CuMg₂O₆Te [P1] was studied in r2SCAN, where its m_e* (DOS) equals 13 mₑ, its electron effective density of states (Nc) at 300 K equals 1.2e+21 cm⁻³, its spacing of the two lowest conduction bands in the spin channel of the CBM equals 1.45 eV, its hole mass equals 13 mₑ, its m_h* (DOS) equals 9.8 mₑ and its N_V (300 K) equals 7.7e+20 cm⁻³.